compound & symmetry & case & functional & calculated energy gap [eV] \\
\hline
BaAuGa & P213, #198 & (001) slab, 13.8 Å slab & HSE06 & 0.00 \\
Ni2AgIn2 & P-3m1, #164 & (11-20) slab, 8.6 Å slab & PBEsol & 0.00 \\